1. Bi diffusion along the Σ5 (310)[001] symmetric tilt grain boundary in fcc Rh: DFT (r2SCAN) (remark: this method missed its lab check) E<sub>segr</sub> vs the solute in its ground-state site in bulk Rh (<0 = bound) -1.15 eV